## LaZrTe₃ (C2/m, No. 12)
r²SCAN results
a-axis length: 15.80 Å
lattice parameter b: 4.191 Å
length of lattice vector c: 11.69 Å

## Cu₂InGaSe₂Te₂ (C2, No. 5)
HSE06 results
a-axis length: 8.423 Å
lattice parameter b: 11.83 Å
length of lattice vector c: 5.965 Å
mass density: 5.729 g/cc
mean nearest-neighbor separation: 2.518 Å
lattice angle β of the conventional cell: 135.0 degrees

## CaMg₁₄Hf (P6̄m2, No. 187), lithium on the magnesium site (next to 2 Ca and 10 Mg), substitution level 1/28
r²SCAN results
a-axis length: 6.505 Å
length of lattice vector c: 10.29 Å
average distance from the dopant site to its 12 nearest neighbors: 3.229 Å
lattice volume change on a per-atom basis: -0.281 %

## Cd₂Zn₃SSe₄ (R3m, No. 160)
r²SCAN results
a-axis length: 4.092 Å
length of lattice vector c: 50.49 Å

## Ga₃Al₂P₃Sb₂ (Imm2, No. 44)
HSE06 results
a-axis length: 4.056 Å
lattice parameter b: 4.054 Å
length of lattice vector c: 28.69 Å
mass density: 4.221 g/cc
mean nearest-neighbor separation: 2.467 Å
average distance from Ga to its 4 nearest neighbors: 2.475 Å

## Sr8MgIn2 (Immm), Sn substituting for In, 1 in 6
r²SCAN results
a-axis length: 5.723 Å
lattice parameter b: 9.719 Å
length of lattice vector c: 16.50 Å
average distance from the dopant site to its 10 nearest neighbors: 3.673 Å
lattice volume change on a per-atom basis: -0.479 %

## Ba5Bi2OTe (P4/mmm), I substituting for Te, 1 in 4
r²SCAN results
a-axis length: 5.256 Å
length of lattice vector c: 12.91 Å
average distance from the dopant site to its 6 nearest neighbors: 3.726 Å
lattice volume change on a per-atom basis: 0.012 %

## Ca₃SiO (Imma, No. 74), sodium on the calcium site (11-fold site), substitution level 1/18
r²SCAN results
a-axis length: 6.656 Å
lattice parameter b: 9.310 Å
length of lattice vector c: 6.653 Å
average distance from the dopant site to its 2 nearest neighbors: 2.371 Å
lattice volume change on a per-atom basis: -0.616 %

## Cs₂TaOCl₅ (I4mm, No. 107)
r²SCAN results
a-axis length: 7.106 Å
length of lattice vector c: 10.85 Å

## CdZn₅O₆ (Pm, No. 6), aluminum on the zinc site (site 4 of 5), substitution level 1/10
r²SCAN results
a-axis length: 5.724 Å
lattice parameter b: 3.249 Å
length of lattice vector c: 7.990 Å
average distance from the dopant site to its 4 nearest neighbors: 1.789 Å
lattice volume change on a per-atom basis: -0.560 %

## HfZn₃Ga₃ (R3̄m, No. 166)
r²SCAN results
a-axis length: 5.503 Å
length of lattice vector c: 14.18 Å
mass density: 7.821 g/cc
mean nearest-neighbor separation: 2.751 Å
average distance from Ga to its 10 nearest neighbors: 2.790 Å

## InGaSSe (Cm, No. 8)
r²SCAN+D3(BJ) results
a-axis length: 10.86 Å
lattice parameter b: 3.842 Å
length of lattice vector c: 4.909 Å
mass density: 5.082 g/cc
mean nearest-neighbor separation: 2.426 Å
lattice angle β of the conventional cell: 109.4 degrees

## GeSi₁₁C₂ (R3m, No. 160), nitrogen on the carbon site (site 1 of 2), substitution level 1/6
r²SCAN results
a-axis length: 3.725 Å
length of lattice vector c: 62.96 Å
mean distance between the dopant and the closest atom: 1.772 Å
lattice volume change on a per-atom basis: 2.768 %

## Ru₃RhAl₄ (P4/mmm, No. 123), tin on the aluminum site (next to 4 Rh and 4 Ru), substitution level 1/16
r²SCAN results
a-axis length: 2.995 Å
length of lattice vector c: 12.00 Å
average distance from the dopant site to its 8 nearest neighbors: 2.642 Å
lattice volume change on a per-atom basis: 1.611 %

## Ba₂Au₅Ga, (100) slab, roughly 10 angstroms thick, using the ordered phase's crystallographic axes
PBEsol results
a-axis length: 6.496 Å
lattice parameter b: 9.863 Å
mean nearest-neighbor separation: 2.726 Å
thickness d from the bottommost to the topmost atom: 9.431 Å

## Ta₃B₂ (P4/mbm, No. 127), gallium on the boron site, doped with 25% gallium
r²SCAN results
a-axis length: 6.392 Å
length of lattice vector c: 3.311 Å
mean distance between the dopant and the closest atom: 2.169 Å
lattice volume change on a per-atom basis: 7.654 %

## cubic NaO₃Cl, magnesium on the sodium site, substitution level 1/8
r²SCAN results
a-axis length: 6.479 Å
average distance from the dopant site to its 6 nearest neighbors: 2.148 Å
lattice volume change on a per-atom basis: -2.722 %

## TiTa₂WN₄ (P3m1, No. 156)
r²SCAN results
a-axis length: 2.903 Å
length of lattice vector c: 11.36 Å

## CsBaTeF (P4/nmm, No. 129)
PBEsol results
a-axis length: 4.940 Å
length of lattice vector c: 10.72 Å
mass density: 5.293 g/cc
mean nearest-neighbor separation: 3.120 Å
average distance from Ba to its 4 nearest neighbors: 2.685 Å

## Ti₅In₃ (Cmmm, No. 65)
r²SCAN results
a-axis length: 8.422 Å
lattice parameter b: 8.510 Å
length of lattice vector c: 4.147 Å

## Pd₂P (Fm3̄m, No. 225)
r²SCAN results
a-axis length: 5.689 Å
mass density: 8.794 g/cc
mean nearest-neighbor separation: 2.464 Å
shortest interatomic distance: 2.464 Å

## TaWV₂Se₈ (Imm2, No. 44)
r²SCAN+D3(BJ) results
a-axis length: 3.361 Å
lattice parameter b: 25.39 Å
length of lattice vector c: 5.823 Å

## YScSe₂ (P4/mmm, No. 123)
r²SCAN results
a-axis length: 3.983 Å
length of lattice vector c: 5.632 Å

## Pd5Ag3 (Fmmm)
PBEsol results
a-axis length: 5.530 Å
lattice parameter b: 7.991 Å
length of lattice vector c: 11.04 Å
mass density: 11.65 g/cc
mean nearest-neighbor separation: 2.741 Å
average distance from Pd to its 12 nearest neighbors: 2.782 Å